Q: What does r²SCAN+rVV10 give for a Cl atom (in BCl2; bonded to B, and to Zr of the surface; one of 2 alike) of the adsorbed product of the step O-H* + BCl3 → O-BCl2* + HCl on hydroxylated monoclinic ZrO2(-111), with 4.5 bridging OH per nm² (coverage 0.75 per nm²) (remark: the product may have lower forms)?
A: The Cl-B bond distance is 2.04 angstrom, the bond length between adsorbate Cl and surface Zr is 2.69 angstrom and the height above the topmost non-hydrogen atom of the adsorbate-free surface is 1.2 angstrom.